Task: estimate the PET-OMat-S (machine-learned potential) result for Zr2NbC (P63/mmc).
Answer: lowest optical phonon frequency at Γ (imaginary shown as negative) 29.65 cm^-1

Q: What does MACE-MPA-0 (machine-learned potential) give for RuNiSi4 (R-3m)?
A: The lowest optical phonon frequency at Γ (imaginary shown as negative) is 59.27 cm^-1.

Task: estimate the PET-OMAD-S (machine-learned potential) result for PbFCl (F-43m).
Answer: lowest optical phonon frequency at Γ (imaginary shown as negative) 34.02 cm^-1

Task: estimate the MACE-MPA-0 (machine-learned potential) result for La2HgGeO6 (P4/mmm).
Answer: lowest optical phonon frequency at Γ (imaginary shown as negative) -237.1 cm^-1

Q: What does PET-OMAD-S (machine-learned potential) give for Sr2BN2Cl (R-3m)?
A: The lowest optical phonon frequency at Γ (imaginary shown as negative) is 49.73 cm^-1.

Q: What does PBEsol give for RbLiTa2O6 (Fm-3m) (at 2.5 GPa)?
A: The lowest optical phonon frequency at Γ (imaginary shown as negative) is -203.2 cm^-1.

Task: estimate the MACE-MPA-0 (machine-learned potential) result for IrNiGe (Amm2).
Answer: lowest optical phonon frequency at Γ (imaginary shown as negative) 67.02 cm^-1

Q: What does EAM (force field) give for Fe2CoPd (P4/mmm)?
A: The lowest optical phonon frequency at Γ (imaginary shown as negative) is 150.5 cm^-1.